Calculated properties

Task: estimate the r²SCAN+U result for Cs3Mn2O4 (space group P21/c).
Answer: hole effective mass along b 3.3 m_e

Task: estimate the r²SCAN+rVV10 result for orthorhombic C1 I14 Zr6 (space group Cmce).
Answer: hole mass along the a-axis 1.7 m_e, hole effective mass along c 1.9 m_e and hole effective mass along b 13 m_e

Q: What does r²SCAN+rVV10 give for triclinic (C<sub>6</sub>H<sub>8</sub>N<sub>2</sub>)(C<sub>6</sub>Br<sub>2</sub>F<sub>4</sub>) (space group P-1)?
A: The hole eff. mass (7° from [111]) is 2.9 m_e, the hole eff. mass (16° from [11−1]) is 6.1 m_e and the hole eff. mass (20° from [1−10]) is 11 m_e.

Q: What does r2SCAN give for orthorhombic Ba1 Cu1 F5 (space group Imma)?
A: The hole mass along the a-axis is 9.2 m_e, the hole effective mass along c is 9.7 m_e and the hole effective mass along b is 25 m_e.

Q: What does r²SCAN+rVV10 give for monoclinic Pb2 S6 Sb1 Tl3 (space group C2/m)?
A: The hole effective mass along b is 0.41 m_e, the hole eff. mass (2° from [101]) is 0.50 m_e and the hole eff. mass (4° from [10−1]) is 1.6 m_e.

Q: What does r²SCAN+rVV10 give for monoclinic Cs3 Ho1 Sc2 Te6 (space group C2/m)?
A: The hole mass along the a-axis is 0.34 m_e, the hole effective mass along b is 0.34 m_e and the out-of-plane hole effective mass (⊥ ab) is 3.0 m_e.

Task: estimate the r2SCAN result for orthorhombic Hf1 In2 O8 Te1 (space group Cmmm).
Answer: hole mass along the a-axis 0.57 m_e, hole effective mass along c 2.1 m_e and hole effective mass along b 5.1 m_e

Q: What does r2SCAN give for trigonal Al1 La1 Mo1 O6 (space group P312)?
A: The in-plane (ab) hole effective mass is 5.8 m_e and the hole effective mass along c is 1.9 m_e.

Task: estimate the r²SCAN+rVV10 result for rhombohedral K3 La3 Se8 U1 (space group R-3m).
Answer: in-plane (ab) hole effective mass 13 m_e

Q: What does r2SCAN give for monoclinic Ir3 Mg1 Sb3 V2 (space group Cc)?
A: The hole mass 8° off the ab-plane normal is 0.96 m_e, the hole effective mass at 8° from the a axis is 4.7 m_e and the hole effective mass along b is 6.6 m_e.

Q: What does r²SCAN+rVV10 give for monoclinic Cl8 Ga3 Tl1 (space group C2/m)?
A: The m* of holes at 15° from the c-axis is 2.8 m_e, the hole effective mass along b is 4.8 m_e and the hole mass 15° off the bc-plane normal is 7.2 m_e.

Q: What does r²SCAN+rVV10 give for tetragonal Ag1 Br1 O1 Pb1 (space group P4/nmm)?
A: The in-plane (ab) hole effective mass is 6.2 m_e and the hole effective mass along c is 0.65 m_e.

Q: What does r²SCAN+rVV10 give for monoclinic Br2 Ce1 Cl4 K2 (space group C2/m)?
A: The hole mass 21° off the ab-plane normal is 3.4 m_e, the hole effective mass along b is 6.8 m_e and the hole eff. mass (2° from [10−1]) is 10 m_e.

Q: What does r²SCAN+rVV10 give for monoclinic La2 Np1 Rb3 Te6 (space group C2/m)?
A: The hole effective mass at 6° from the a axis is 0.98 m_e, the hole effective mass along b is 1.7 m_e and the hole mass 6° off the ab-plane normal is 4.7 m_e.

Q: What does r²SCAN+rVV10 give for Bi4Sb2S9 (space group C2/c)?
A: The hole eff. mass (9° from [101]) is 0.75 m_e, the hole effective mass along b is 1.6 m_e and the hole eff. mass (19° from [10−1]) is 2.3 m_e.

Q: What does r²SCAN+U give for monoclinic Co1 Nb2 O6 (space group C2/m)?
A: The hole mass 12° off the bc-plane normal is 2.5 m_e, the m* of holes at 12° from the c-axis is 6.0 m_e and the hole effective mass along b is 11 m_e.